| formula | symmetry | case | method | surface energy [J/m2] |
|---|---|---|---|---|
| Al2Ni (101) surface | I4/mmm | spin polarisation off | r²SCAN | 1.68 |
| antiperovskite TlY3C (210) surface | - | - | r²SCAN | 1.54 |
| TaHfC (201) surface | Pnma | - | r²SCAN | 2.67 |
| Co2GdGe2 (104) surface | I4/mmm | - | r²SCAN | 1.36 |